Computed values

Task: estimate the SevenNet-0 (machine-learned potential) result for HgBe3S3Se [P3m1, No. 156].
Answer: elastic constant C11 80.85 GPa, elastic constant C12 38.16 GPa, elastic constant C13 57.79 GPa, elastic constant C33 124.2 GPa and elastic constant C44 -0.64 GPa